Computed values

- 5 µm thick, 2.3×10¹⁶ cm⁻³ doped wurtzite AlGaN$_{2}$ drift region: PBE electron-phonon scattering with PBE bands corrected to HSE06, in an energy-diffusion equation drift velocity of electrons at the breakdown electric field 0.838 10⁷ cm/s
- 1.13-micron-thick Ga$_{2}$AsP with 1E15/cm³ doping: PBE phonon scattering with HSE06-matched bands in an energy-diffusion equation drift velocity of electrons at the breakdown electric field 0.604 10⁷ cm/s